An O atom (bonded to 1 In and 2 Ga; to 2 In and 2 Ga without the defect; 1.81 Å from the defect) at interstitial H (charge +1; as a hydroxyl; nearest metals Ga at 2.5 Å, Ga at 2.5 Å, In at 2.7 Å, In at 2.7 Å and In at 3.0 Å) in amorphous InGaZnO4 generated with a cooling rate of 3 K/ps was studied in DFT (r2SCAN) (remark: such values missed their lab check; a learned potential made the glass), where its ¹⁷O C_Q equals 3.57 MHz and its electric field gradient asymmetry parameter equals 0.66.